Simulation summary

gas-phase reaction GaCl2(OMe) → GaHCl2 + HCHO; ωB97M-V//PBE0-D3(BJ) (remark: not checked against measurements); activation enthalpy at 298 K (one step): 159.3 kJ/mol; Gibbs energy of activation at 298 K and 1 bar (one step): 164 kJ/mol; Gibbs energy of activation at 500 K and 1 bar (one step): 166 kJ/mol; Gibbs energy of activation at 700 K and 1 bar (one step): 167 kJ/mol
two-atom system of uncharged Be and Y in free space, lowest-energy state found, separate α and β spatial orbitals; scalar-relativistic r²SCAN; net number of unpaired spins (0.35 Å apart): 1; net number of unpaired spins (0.4 Å apart): 1; net number of unpaired spins (0.45 Å apart): 1; net number of unpaired spins (0.5 Å apart): 1; net number of unpaired spins (0.6 Å apart): 1; net number of unpaired spins (0.7 Å apart): 1
AuHf2 in I4/mmm, no. 139; r²SCAN + Boltzmann transport with electron-phonon scattering (remark: this method missed its lab check on Hall coefficients for a constant mean free path); ordinary weak-field Hall coefficient at 295 K (negative if electron-like) (field along a): 15.9 ×10⁻¹⁰ m³/C; ordinary weak-field Hall coefficient at 295 K (negative if electron-like) (field along c): 2.40 ×10⁻¹⁰ m³/C; ordinary weak-field Hall coefficient at 295 K (negative if electron-like) (averaged over directions): 11.4 ×10⁻¹⁰ m³/C; phonon-limited Hall mobility at 295 K (from the means over directions): 54 cm²/(V s)
perovskite phase of PbTiO3, (001) film at +3% biaxial strain, space group Pmc21, pseudocubic axes a ≤ b; PBEsol on r²SCAN+rVV10 geometries (remark: this method missed its lab check; functionals give different space groups); optical permittivity along a: 6.91; optical permittivity along b: 6.91; optical permittivity along c: 7.35
diamond cubic Si in Fd-3m, Ga on Si's site, charge -1, no free-carrier scattering; r²SCAN + T-matrix and Boltzmann transport (remark: this method missed its lab check on dopants that give free carriers); threshold defect concentration (lowering the lattice thermal conductivity at 300 K by 10%): 7.8e+18 cm⁻³; threshold defect concentration (lowering the lattice thermal conductivity at 300 K by 50%): 1.7e+20 cm⁻³
gas-phase reaction Al(CH3CH(CH3)O)(CH3)2 + cyclo[OSiH2OSiH2OSiH2] → Al(OSiH2OSiH2OSiH2CH3)(CH3CH(CH3)O)(CH3), second reactant: a molecular model of a siloxane ring of three Si; surface modeled: silica; ωB97X-D3(BJ); Al-C distance (reacting bond in the first reactant): 1.95 Å; Al-C Mayer bond order (reacting bond in the first reactant): 1.08; Hirshfeld charge on the Al in the first reactant: 0.61 e; Si-O distance (reacting bond in the second reactant): 1.64 Å; Si-O Mayer bond order (reacting bond in the second reactant): 1.11; Hirshfeld charge on the Si at the reaction site in the second reactant: 0.51 e
initially bare Mo(110), after adsorbing 4.8 S per nm², reaction H2S(g) → S(surface) + H2(g), 0.84 nm² cell; r²SCAN+rVV10 (remark: this method missed its lab check); mean reaction energy (from zero up to this coverage): -3.18 eV
gas-phase reaction ZnMe(NEtMe) → ZnMe + NEtMe; r²SCAN-D4//PBE0-D3(BJ) (remark: not checked against measurements); bond dissociation enthalpy at 298 K: 273.9 kJ/mol
AlP (aluminum monophosphide) in F-43m, no. 216, Sn on Al's site at the intrinsic stacking fault on (111), +1 charge state, referenced to the corresponding bulk site on the energetically favored side of the polar fault; r²SCAN (VASP) (remark: not checked against measurements; uncertain by about 0.005 eV from the potential step across the fault); site energy (0.4 Å from the fault's middle towards the cation face, in hexagonal stacking): 0.035 eV; site energy (2.8 Å from the fault's middle towards the anion face, in hexagonal stacking): 0.049 eV; site energy (3.6 Å from the fault's middle towards the cation face, in cubic stacking): 0.019 eV; site energy (5.9 Å from the fault's middle towards the anion face, in cubic stacking): 0.069 eV; site energy (9.9 Å from the fault's middle towards the cation face, in cubic stacking): -0.001 eV
CCHCHCHCCH2CH2CHO* → CCHCHCHCCH2CH2CO* + H* on Rh(111); rev-vdW-DF2 (remark: this method missed its lab check); activation barrier from the adsorbed reactant: 0.15 eV
NiAl (nickel monoaluminide) in Pm-3m, no. 221, free-standing 0.61 nm thick (110) film, 3-atomic-layer slab, ordered H adsorption on the top side at a coverage of 8.6 × 10¹⁴ atoms/cm², conduction along [1-10] at 300 K; DFT (r2SCAN) (remark: not checked against measurements); ballistic conductance per width: 5.54 G₀/nm; ballistic conductance per cross-sectional area: 0.707 ×10¹⁵ S/m²; ratio to the bulk's ballistic conductance per area: 0.688; ratio to the bulk's conductivity (at the same constant relaxation time): 0.541; ratio to the clean film's ballistic conductance (along the same crystal direction): 0.830
3-layer stack of GaSe in AbbA CaaC AccA stacking, stacking listed bottom to top, anions in uppercase; rev-vdW-DF2 (remark: not checked against measurements); valence band maximum relative to the vacuum above: -5.514 eV; conduction band minimum relative to the vacuum above: -4.355 eV
SiMe3(NMe2) adsorbed on a free monolayer of WSe2, coverage 0.66 per nm², intact; r²SCAN+rVV10 (remark: not checked against measurements); adsorption energy (negative if bound): -0.53 eV
Pca2_1 HfO2 (011) slab in vacuum (8 cation layers), polar axis along c, under -1.5% biaxial strain, clean surfaces labeled by the as-cut polarization; r²SCAN on r²SCAN+rVV10 geometries (remark: not checked against measurements; the film left that phase as it relaxed, and what it became depends on the search); excess energy per surface area (mean of both faces, relative to the equally strained crystal): 1.451 J/m²; energy relative to the bulk monoclinic (P21/c) phase without strain: 495.1 meV per cation; vacuum level at the polarization's positive face minus that at its negative face: 0.00 eV
GaF6³⁻ (aq), octahedral, S = 0; ωB97M-V/SMD//B3LYP-D4 with no outer waters; intrinsic atomic orbital charge on Ga: 1.35 e; mean intrinsic atomic orbital charge per F ligand: -0.73 e
substitutional F at a lattice site 0.8 Å below the stepped Ru(10-15) surface, F does not stay on-site when relaxed; rev-vdW-DF2 (remark: this method missed its lab check on pure metals; metastable, as the impurity lies lower away from the site); substitution energy (F taken from gaseous HF minus ½ H2, Ru returned to solid Ru): 1.12 eV; segregation energy (from the like site 3.9 Å deep, negative if this site is favored): -3.31 eV
Mo replacing Si at the Σ11 (113)[1-10] STGB in fluorite-structure CoSi2, on the Si site under the strongest compression, 1 solute/0.94 nm²; DFT (r2SCAN) (remark: not checked against measurements; the solute relaxes over 1 Å off that site); segregation energy from a substitutional site in bulk CoSi2 (negative if bound): 0.22 eV
amorphous-like RuO2 layer on Ru(0001) with 3.8 surface OH per nm² (modelling Ru's native oxide), HfCl4 adsorbed on a full inhibitor layer of acetic acid (bound by AcOH + OH* → C2H3O2* + H2O; 3.8 per nm²), simulation cell cross-section 1.57 nm²; optB88-vdW//r²SCAN+rVV10 (remark: not checked against measurements; its electronic state is in doubt; one patch of a glass that a learned potential made); molecular adsorption energy (negative if bound): -1.88 eV
gas-phase ReCl5 + SiH3 abstraction product complex before separation into ReCl4 and SiH3Cl, quartet PES; r²SCAN-D4//ωB97X-D3(BJ) (remark: not checked against measurements; strong spin-orbit coupling is left out); enthalpy at 298 K relative to the separated reactants: -202.9 kJ/mol
Ir(acac)(CO)2 + SiH2Cl2 → IrH(CO)2 + SiHCl2OC(CH3)(CHC(CH3)(O)) (ligand exchange, gas phase), acac: acetylacetonate; PW6B95-D3(BJ)//ωB97X-D3(BJ) (remark: not checked against measurements); reaction enthalpy at 298 K: 105.9 kJ/mol
O-doped wurtzite Al0.75Sc0.25N with O on 6.25% of anion sites and charge-compensating vacancies on 2.08% of cation sites, unstressed, one Al35Sc12N45O3 SQS, +P to −P along the lowest unconstrained path located, 48 f.u. switched; HSE06 on r²SCAN+rVV10 geometries (remark: not checked against measurements); switching barrier: 68.8 meV per formula unit
gaseous Mo(CO)5, name: pentacarbonylmolybdenum; ωB97M-V//ωB97X-D3(BJ) (remark: not checked against measurements); vertical electron affinity: 1.58 eV; adiabatic electron affinity: 1.77 eV; anion vertical detachment energy: 2.02 eV
an O dangling bond (backed by two Hf) near the interface of amorphous HfO2 on monolayer MoS2, 1.2 Å into the amorphous HfO2 from interface 1; HISS (remark: one site in one model; shallow levels aren't counted); stable charge with the Fermi level at the VBM of monolayer MoS2: 1 e; stable charge with the Fermi level at the CBM of monolayer MoS2: -1 e
orthorhombic-phase (100) Hf0.5Zr0.5O2 on top of a-Al2O3, O atom (bonded to 3 Al at 1.76 to 1.98 Å; 2.6 Å from the defect's centre; 2.0 Å into the amorphous Al2O3 from the interface) at interstitial H (charge +1; 1.5 Å into the amorphous Al2O3 from the interface) in a stack; hybrid DFT (HSE06) (remark: one small model of the interface; the alloy is an ordered stand-in); intrinsic-atomic-orbital (IAO) charge of O (ground state): -0.90 e
TiN(111) covered by 2/3 ML O + 1/3 ML OH, both on the N sites that continue the bulk lattice, F atom (in HF, which has no bond to the surface; bonded to H; donating an H bond to O) of reacted ClF3 (split into Cl (on Ti), 2 × F (on Ti) and HF (with H from the slab, with no bond to the surface)), surface concentration Γ = 1.08 nm⁻²; r²SCAN+rVV10 (remark: an idealized termination; other products may be lower); bond length F-H: 0.93 Å; hydrogen-bond length from H to its acceptor (donated to O): 1.81 Å; height above the adsorbate-free surface's top heavy atom: 2.3 Å
reaction Ti(CH3C(CH2)CH3)(N(CH3)2)2Cl* → Ti(N(CH3)2)2Cl* + CH3C(CH2)CH3* on Al-terminated γ-TiAl(110); optB88-vdW//rev-vdW-DF2 (remark: the same calculation in rev-vdW-DF2 missed its lab check; the program warned about an electronic state); activation barrier from the adsorbed reactant: 0.55 eV
α-cristobalite SiO2(101) with 4.9 single silanols per nm², band of the Si-H stretch of SiH3 bonded to O (3 modes per cell) at the reacting site after the step O-H* + SiH3(NiPr2) → O-SiH3* + HNiPr2, 1.6 nm² cell; DFT-PBEsol (remark: not checked against measurements; the product may have lower forms; rough, from few k-points); infrared intensity (per cell, summed over both in-plane directions): 370 km/mol
solid Hf(C4H9Se)2(C5H5)2 (C4H9Se has SMILES CC(C)(C)[Se-]), molecular crystal, space group P41212, 4 formula units per primitive cell, hypothetical packing copied from the Zr analogue; rev-vdW-DF2; mean Hf-Se bond length: 2.635 Å; mean Hf-C bond length: 2.503 Å; shortest intermolecular C-H contact: 2.70 Å; shortest intermolecular Se-H contact: 2.80 Å; shortest intermolecular C-C contact: 3.46 Å
gas-phase reaction [Mo(NEtMe)4]2 → 2 Mo(NEtMe)4; ωB97M-V//PBE0-D3(BJ) (remark: not checked against measurements; the dimer is a loose pair); dissociation enthalpy at 298 K: 30.4 kJ/mol; Gibbs energy of reaction at 298 K and 1 bar: -24 kJ/mol; Gibbs energy of reaction at 500 K and 1 bar: -65 kJ/mol; Gibbs energy of reaction at 700 K and 1 bar: -105 kJ/mol
F at the Σ5 (210)[001] symmetric tilt grain boundary in fcc Ir, one solute atom per 0.83 nm²; DFT-PBEsol (remark: only its sign in r2SCAN was checked against measurements; a lower, rearranged form isn't counted; the fracture surfaces are metastable); Rice-Wang change in the work of separation per solute atom (negative if embrittling) (solute at its most stable site on either fracture surface): -3.53 eV
a-In–Ga–Zn–O with cation ratio In:Ga:Zn = 2:1:1, Zn atom (bonded to 5 O; 3.41 Å from the defect) at interstitial H (charge -1; as H on metal; nearest metals Ga at 1.7 Å, Ga at 1.7 Å, Ga at 2.8 Å, Ga at 3.1 Å and Zn at 3.3 Å); LAK on r²SCAN geometries (remark: such values missed their lab check; a learned potential made the glass; usually not the lowest form at this charge); quadrupole coupling C_Q of ⁶⁷Zn: -39.5 MHz
Al5Ni2Zr in I4/mmm, no. 139, cell and coordinates from the r²SCAN meta-GGA; LAK + Boltzmann transport with a constant mean free path (remark: not checked against measurements); transverse orbital magnetoresistance Δρ/ρ (averaged over three axes, with field times mean free path at 100 T nm): 1.4 %; transverse orbital magnetoresistance Δρ/ρ (averaged over three axes, with field times mean free path at 1000 T nm): 42 %; longitudinal orbital magnetoresistance Δρ/ρ (averaged over three axes, with field times mean free path at 100 T nm): 0.53 %; longitudinal orbital magnetoresistance Δρ/ρ (averaged over three axes, with field times mean free path at 1000 T nm): 17 %